Compound; Case; Method; Remark; Equilibrium charge state over the entire bandgap of amorphous InGa3Zn2O8 [e]
an O vacancy near the interface of amorphous HfO2 on amorphous InGa3Zn2O8; 0.9 Å into the amorphous HfO2 from interface 2, at a site bonded to 2 Hf + 1 Zn; HISS; "one site in one model; shallow levels aren't counted; a lower structure may be missing"; 2
H-decorated O vacancy near the interface of amorphous Al2O3 on amorphous InGa3Zn2O8; 0.7 Å deep in a-Al2O3, measured from interface 1; HISS; "one site in one model; shallow levels aren't counted; the passivant doesn't stay bonded at the defect; includes a wider rearrangement of the stack"; 3